Simulation summary

| Formula | Case | Method | Remark | Kinetic energy of the H2O along the normal (at 11.8 fs) [eV] | Kinetic energy of the H2O along the normal (at 26.8 fs) [eV] | Kinetic energy of the H2O along the normal (at 46.3 fs) [eV] | Kinetic energy of the H2O along the normal (at 68.8 fs) [eV] | Kinetic energy of the H2O along the normal (at 95.8 fs) [eV] | Kinetic energy of the H2O along the normal (at 127.3 fs) [eV] |
|---|---|---|---|---|---|---|---|---|---|
| amorphous HfO2 with 6.7 OH per nm², then modified (added HCl: 0.8 per nm²) | recoil ejection of H2O from the surface, kick along the outward normal to the group H2O as a whole, which has 1 O-Hf bond to the surface and whose O lies 0.73 Å below the highest atom, 1.19 nm² cell at 0 K, one trajectory after a recoil of 1.911 eV | r2SCAN molecular dynamics | may be off, as the trajectory didn't conserve energy well; a learned potential made the glass | 1.41 | 0.84 | 0.52 | 0.36 | 0.27 | 0.21 |